Computed values

* 4H-SiC (P6_3mc), sulfur at the carbon position neighboring a vacancy on the silicon sublattice (SC–VSi), 4H polytype, charge -1, spin 1/2, on the hexagonal site of C and the quasi-cubic site of Si, about C1 symmetry, nucleus: S with 3 Si at 2.16 to 2.18 Å, part of the defect, 3.02 Å from the atom with the most spin: HSE06 (remark: the isotropic part lacks core polarization) ³³S HFC tensor principal component (smallest in magnitude) 6.14 MHz, intermediate-magnitude principal value of the ³³S hyperfine tensor 6.43 MHz, ³³S HFC tensor principal component (largest in magnitude) 11.4 MHz
* wurtzite AlN (P6_3mc), sulfur at the nitrogen position neighboring zinc at the aluminum position (SN–ZnAl), charge +1, spin 1/2, about Cs symmetry, nucleus: S with 3 Al at 2.19 to 2.27 Å and 1 Zn at 2.23 Å, part of the defect, 3.22 Å from the atom with the most spin: HSE06 (remark: the isotropic part lacks core polarization) ³³S HFC tensor principal component (smallest in magnitude) -2.45 MHz, intermediate-magnitude principal value of the ³³S hyperfine tensor -2.55 MHz, ³³S HFC tensor principal component (largest in magnitude) 14.2 MHz